| formula | space group | case | method | remark | result |
|---|---|---|---|---|---|
| M-phase (P21/c) HfO2 (010) film with 6 layers of metal ions and vacuum on both sides | - | double-sided HF adsorption, 2 per side per 26 Å² cell | PBEsol on r2SCAN+rVV10 geometries | not checked against measurements; sensitive to the arrangement of H | absolute vacuum-level difference between the two surfaces 0.00 eV |
| melt-quenched amorphous InGaZnO4 (quench rate 270 K/ps) | - | Ga atom (bonded to 4 O; 3.58 Å from the defect) at an O vacancy (charge 0; the missing O was bonded to 1 In, 1 Ga and 1 Zn; nearest metals Ga at 1.6 Å, In at 2.4 Å, Zn at 2.5 Å, Zn at 2.8 Å and In at 3.0 Å) | HSE06 on r2SCAN geometries | such values missed their lab check; a learned potential made the glass; it may ionize in a larger cell | gallium-71 quadrupolar coupling C_Q 23.2 MHz |
| TiI4* → TiI3* + I* on Si-terminated C54-TiSi2(111) with 17.6 Ti/nm² preadsorbed | - | slab cell with a surface area of 1.36 nm² | optB88-vdW//rev-vdW-DF2 | the same calculation in rev-vdW-DF2 missed its lab check on clean surfaces' barriers; an adsorbed state may be short-lived; it may split as it lands | reaction barrier measured from the adsorbed reactant 0.11 eV |
| cubic In4AsP3 | P-43m | B_P defect, ordered alloy | HSE06 hybrid DFT | not converged with the cell's size | (0/-1) defect level above the top of the valence band 0.15 eV; (0/-1) defect level below the bottom of the conduction band 1.00 eV |